Simulation summary

a collision-limit estimate on ωB97M(2)//PBE0-D3(BJ) predicts that the gas-phase reaction ZrH2 → ZrH + H (remark: not checked against measurements; a ground state's spin is unsure; spin-orbit coupling is treated only roughly) has an upper-limit estimate of log10(k∞ / s⁻¹) at T = 200 °C of -17.5, an upper-limit estimate of log10(k∞ / s⁻¹) at T = 300 °C of -11.7 and an upper-limit estimate of log10(k∞ / s⁻¹) at T = 400 °C of -7.7.
a collision-limit estimate on ωB97M-V//PBE0-D3(BJ) gives the gas-phase reaction CoCl2(NMe3) → CoCl2 + NMe3 (remark: not checked against measurements) an upper-limit estimate of log10(k∞ / s⁻¹) at T = 200 °C of 3.8, an upper-limit estimate of log10(k∞ / s⁻¹) at T = 300 °C of 6.1 and an upper-limit estimate of log10(k∞ / s⁻¹) at T = 400 °C of 7.7.
a collision-limit estimate on PBE0-D3(BJ) gives the gas-phase reaction GeMe3(OMe) → GeMe2(OMe) + Me (remark: not checked against measurements) an upper-limit estimate of log10(k∞ / s⁻¹) at T = 200 °C of -17.1, an upper-limit estimate of log10(k∞ / s⁻¹) at T = 300 °C of -10.8 and an upper-limit estimate of log10(k∞ / s⁻¹) at T = 400 °C of -6.5.
a collision-limit estimate on ωB97M(2)//PBE0-D3(BJ) predicts that the gas-phase reaction [Zr(OH)4]2 → 2 Zr(OH)4 (remark: not checked against measurements) has an upper-limit estimate of log10(k∞ / s⁻¹) at T = 200 °C of 6.3, an upper-limit estimate of log10(k∞ / s⁻¹) at T = 300 °C of 9.0 and an upper-limit estimate of log10(k∞ / s⁻¹) at T = 400 °C of 10.9.
a collision-limit estimate on r²SCAN-D4//PBE0-D3(BJ) predicts that the gas-phase reaction Ru(hfac)3 → Ru(hfac)2 + hfac (hfac: hexafluoroacetylacetonato) (remark: not checked against measurements) has an upper-limit estimate of log10(k∞ / s⁻¹) at T = 200 °C of -17.4, an upper-limit estimate of log10(k∞ / s⁻¹) at T = 300 °C of -10.6 and an upper-limit estimate of log10(k∞ / s⁻¹) at T = 400 °C of -5.7.
a collision-limit estimate on ωB97M(2)//PBE0-D3(BJ) gives the gas-phase reaction HfEtCl3 → HfCl3 + Et (remark: not checked against measurements) an upper-limit estimate of log10(k∞ / s⁻¹) at T = 200 °C of -14.9, an upper-limit estimate of log10(k∞ / s⁻¹) at T = 300 °C of -9.0 and an upper-limit estimate of log10(k∞ / s⁻¹) at T = 400 °C of -4.9.
a collision-limit estimate on PBE0-D3(BJ) gives the gas-phase reaction Zr(MeCp)(NEtMe)3 → Zr(MeCp)(NEtMe)2 + NEtMe (remark: not checked against measurements) an upper-limit estimate of log10(k∞ / s⁻¹) at T = 200 °C of -15.4, an upper-limit estimate of log10(k∞ / s⁻¹) at T = 300 °C of -9.1 and an upper-limit estimate of log10(k∞ / s⁻¹) at T = 400 °C of -4.7.
a collision-limit estimate on ωB97M-V//PBE0-D3(BJ) predicts that the gas-phase reaction Sr(hfac)2 → Sr(hfac) + hfac (hfac: hexafluoroacetylacetonato) (remark: not checked against measurements) has an upper-limit estimate of log10(k∞ / s⁻¹) at T = 200 °C of -37.2, an upper-limit estimate of log10(k∞ / s⁻¹) at T = 300 °C of -27.0 and an upper-limit estimate of log10(k∞ / s⁻¹) at T = 400 °C of -19.8.